Simulation summary

| crystal | symmetry | case | functional | remark | isotropic hyperfine coupling A_iso of the ⁷³Ge nucleus [MHz] | ⁷³Ge axial hyperfine parameter b (defined by A∥ = a + 2b) [MHz] |
|---|---|---|---|---|---|---|
| diamond-cubic Ge | Fd-3m | vacancy of Ge next to interstitial H, at the measured lattice, charge -2, spin 1/2, about Cs symmetry, nucleus: Ge with 4 Ge at 2.45 to 2.46 Å, 4.31 Å from the atom with the most spin, mean of 2 alike | DD-PBE0 on HSE06 geometries | probably depends on the cell's size; sensitive to the k-mesh; the isotropic part lacks core polarization | -3.65 | -1.00 |